DFT results

According to r2SCAN+rVV10, triclinic C4H12O14P2Zn [P-1] has a second-order elastic constant C44 of 17.2 GPa, a second-order elastic constant C55 of 26.5 GPa, a second-order elastic constant C66 of 23.6 GPa, a second-order elastic constant C14 of 2.9 GPa, a second-order elastic constant C15 of -6.0 GPa and a second-order elastic constant C16 of 2.9 GPa. According to r²SCAN, Y2PdGa [P21/m] has a second-order elastic constant C44 of 43.8 GPa, a second-order elastic constant C55 of 23.0 GPa, a second-order elastic constant C66 of 44.5 GPa, a second-order elastic constant C15 of -4.5 GPa, a second-order elastic constant C25 of 2.8 GPa and a second-order elastic constant C35 of 5.8 GPa. At the r²SCAN level, orthorhombic NiCo2 [Pnma] shows a second-order elastic constant C11 of 399 GPa, a second-order elastic constant C12 of 183 GPa, a second-order elastic constant C13 of 76.4 GPa, a second-order elastic constant C22 of 280 GPa, a second-order elastic constant C23 of 182 GPa and a second-order elastic constant C33 of 401 GPa. According to r²SCAN, orthorhombic HfY2N3 [Immm] has a second-order elastic constant C11 of 406 GPa, a second-order elastic constant C12 of 92.9 GPa, a second-order elastic constant C13 of 115 GPa, a second-order elastic constant C22 of 412 GPa, a second-order elastic constant C23 of 94.9 GPa and a second-order elastic constant C33 of 402 GPa. According to r2SCAN+U, triclinic Cu2Fe5P6O24 [P-1] has a second-order elastic constant C44 of 57.0 GPa, a second-order elastic constant C55 of 55.3 GPa, a second-order elastic constant C66 of 56.8 GPa, a second-order elastic constant C14 of -8.2 GPa, a second-order elastic constant C15 of -10.2 GPa and a second-order elastic constant C16 of 5.6 GPa. At the r²SCAN level, cubic SnAgPtRh [F-43m] (remark: elastically unstable) shows a second-order elastic constant C11 of 96.2 GPa, a second-order elastic constant C12 of 219 GPa and a second-order elastic constant C44 of 72.4 GPa. At the r²SCAN level, orthorhombic CoPSe [Pbca] shows a second-order elastic constant C11 of 349 GPa, a second-order elastic constant C12 of 44.3 GPa, a second-order elastic constant C13 of 46.9 GPa, a second-order elastic constant C22 of 317 GPa, a second-order elastic constant C23 of 41.1 GPa and a second-order elastic constant C33 of 310 GPa. At the r²SCAN level, tetragonal AlGa2MgBa [I-4m2] shows a second-order elastic constant C11 of 93.8 GPa, a second-order elastic constant C12 of 28.3 GPa, a second-order elastic constant C13 of 30.5 GPa, a second-order elastic constant C33 of 81.0 GPa, a second-order elastic constant C44 of 51.6 GPa and a second-order elastic constant C66 of 39.4 GPa.